Calculated properties

crystal, space group, system, method, remark, log10 of the solubility in H atoms per host atom (100 °C), log10 of the solubility in H atoms per host atom (400 °C), log10 of the solubility in H atoms per host atom (800 °C)
N2TaTi, I4_1/amd, "H in an interstitial position, H2 partial pressure of 1 bar, provided no compound precipitates", r²SCAN, "not checked against measurements; the real crystal is probably full of vacancies, unlike this ideal one", -30.9, -18.8, -13.2